GGA-PBEsol predicts that CrFePtPd (Pmm2) (+1.12% shear strain between [001] and [010]) has a magnetic moment of 0.00 μB per atom.

rigid-ion Morse (force field) gives ordered Si0.25Ge0.75O2 (Cmmm) an energy relative to the Immm order of -1.158 meV/atom.

HSE06@PBE gives NaZnAs (P4/nmm) a computed smallest direct gap of 1.201 eV.

GGA-PBEsol predicts that HfTi2O6 (P-3m1) has a density of 7.105 g/cm³, a mean distance to the nearest neighbour of 2.048 Å, a lattice constant a of 3.469 Å, a lattice constant c of 8.303 Å and a mean distance from the Ti site to its 8 nearest neighbours of 2.085 Å.